Computed values

Formula; Case; Functional; Remark; net areal density of Rh atoms added per cycle at 300 °C [atoms/nm²]
plasma-free ALD of Rh metal on Rh(111) with the Rh(I) precursor CpRh(CO)2 and CH3CH(CH3)OH; doses: 10 Pa for 2 s then 100 Pa for 10 s, with 5 s purges; a mean-field microkinetic model on RPBE//rev-vdW-DF2 (worse than guessing on published processes); "this model missed its lab check; the model has no sink for the precursor's carbon, so any that stays limits growth; no growth of Rh, with solid C favoured; that may be false, as this functional puts deposition too far uphill; not yet steady"; 0.00